Calculated properties

Task: estimate the PBEsol result for the Ga₂Al₃P₂As₃(100) surface in Imm2, No. 44 (7.9 Å thin film).
Answer: mean nearest-neighbour (NN) spacing 2.388 Å, vertical distance between the film's topmost and bottommost nuclei 6.557 Å and shortest interatomic distance d_min 2.325 Å